Simulation summary

MgSnZn2Te4 (C2/m) by HSE06 => ΔE_f -0.44 eV/atom
La2YCd (P4/mmm) by PET-OMAD-S (machine-learned potential) => ΔE_f -0.18 eV/atom